Calculated properties

| compound | symmetry | system | method | result |
|---|---|---|---|---|
| TiNbTa₄ | F4̄3m | with the lattice vectors of TiNbCr₄ | LDA (VWN) | average DOS within approximately ±0.2 eV of the Fermi level 0.854 states/eV per atom |
| WCo₃Al₂ | P4/mmm | +0.75% (001) biaxial strain | AM05 | average DOS within approximately ±0.2 eV of the Fermi level 0.485 states/eV per atom; strain energy 1.656 meV/atom; direction-averaged in-plane stress σ_ip (positive for tension) 3.052 GPa |
| Ag₂HgSiO₄ | I4̄2m | - | DFT-r2SCAN | average DOS within approximately ±0.2 eV of the Fermi level 0.187 states/eV per atom |
| Zr2SSeTe2 | P3m1 | at 0.5 GPa | r²SCAN+D3(BJ) | average DOS within approximately ±0.2 eV of the Fermi level 0.136 states/eV per atom |
| Ta₂MoSi₆ | C222 | - | MS-B86bl | average DOS within approximately ±0.2 eV of the Fermi level 0.312 states/eV per atom |
| Ta₆NiPt | Pm3̄ | - | DFT-HSE06 | average DOS within approximately ±0.2 eV of the Fermi level 0.685 states/eV per atom |
| cubic Ni₄N | - | -2.4% (001) biaxial strain | OFR2 | average DOS within approximately ±0.2 eV of the Fermi level 1.513 states/eV per atom; DOS spin polarization near E_F -39.52 %; largest single-site spin moment (m_max) 0.649 μB; strain energy 17.34 meV/atom; direction-averaged in-plane stress σ_ip (positive for tension) -12.37 GPa |
| Cu₃AlS₄ | I4̄2m | - | DFT-r2SCAN | average DOS within approximately ±0.2 eV of the Fermi level 0.699 states/eV per atom |
| Co₃Si | Fm3̄m | - | DFT-HSE06 | average DOS within approximately ±0.2 eV of the Fermi level 0.374 states/eV per atom; DOS spin polarization near E_F -34.02 %; largest single-site spin moment (m_max) 1.991 μB |
| CoGaAl₂ | Cmcm | - | DFT-PBEsol | average DOS within approximately ±0.2 eV of the Fermi level 0.382 states/eV per atom; G_VRH 56.58 GPa; isotropic Young's modulus in the Voigt–Reuss–Hill (VRH) scheme 146.2 GPa; Poisson's ratio (Voigt–Reuss–Hill average) 0.292; speed of sound (longitudinal, polycrystalline) 5.933 km/s; isotropic aggregate V_S 3.214 km/s |
| BeSiB | F4̄3m | - | DFT (LDA) | average DOS within approximately ±0.2 eV of the Fermi level 0.373 states/eV per atom; mean Fermi velocity ⟨v_F⟩ 9.387 10⁵ m/s |
| CuPbBi | F4̄3m | under an applied pressure of 3 GPa | SG4 | average DOS within approximately ±0.2 eV of the Fermi level 0.320 states/eV per atom; mean Fermi velocity ⟨v_F⟩ 6.204 10⁵ m/s |
| NbAu | Cmme | - | DFT-r2SCAN | average DOS within approximately ±0.2 eV of the Fermi level 0.608 states/eV per atom; mean Fermi velocity ⟨v_F⟩ 5.146 10⁵ m/s |
| Ta₂NbWRu₂ | Cmmm | under an applied pressure of 10 GPa | r²SCAN+SOC | average DOS within approximately ±0.2 eV of the Fermi level 0.599 states/eV per atom |
| HfGa2Al | I4/mmm | - | DFT-HSE06 | average DOS within approximately ±0.2 eV of the Fermi level 0.237 states/eV per atom; mean Fermi velocity ⟨v_F⟩ 8.659 10⁵ m/s; G_VRH 85.11 GPa; isotropic Young's modulus in the Voigt–Reuss–Hill (VRH) scheme 202.7 GPa; elastic stiffness constant C11 198.8 GPa; elastic stiffness constant C12 81.71 GPa |
| TiNb₂CN₂ | P3̄m1 | - | HSEsol | average DOS within approximately ±0.2 eV of the Fermi level 0.353 states/eV per atom |